Calculations on interstitial O next to interstitial O in β-Ga2O3 (C2/m) with HSE06 yield a metastable transition level ε(+1/+2) measured from the VBM of 1.34 eV, a metastable transition level ε(+1/+2) measured down from the CBM of 2.84 eV, a metastable transition level ε(0/+1) measured from the VBM of 1.33 eV, a metastable transition level ε(0/+1) measured down from the CBM of 2.85 eV, a metastable transition level ε(-1/0) measured from the VBM of 3.23 eV and a metastable transition level ε(-1/0) measured down from the CBM of 0.95 eV.
With r2SCAN, we obtain for the (110) surface of Li2AuGe (F-43m) (ending in Li2AuGe over Li2AuGe) a vertical relaxation of surface lithium (negative towards the centre of the slab) of 0.04 Å, a vertical relaxation of surface gold (negative towards the centre of the slab) of -0.28 Å and a vertical relaxation of surface germanium (negative towards the centre of the slab) of 0.09 Å.
Calculations on a neutral vacant Zr site (Va_Zr) in rhombohedral ZrNb3O6 (#148) (zirconium chemical potential at its upper limit) with r2SCAN yield a formation energy E_f of 8.1 eV.
With r2SCAN, we obtain for the (10-11) surface of trigonal Zr6N (#162) (terminated by Zr over Zr, Zr and N) a mean tensile surface stress (τ_11 + τ_22)/2 of 1.9 N/m.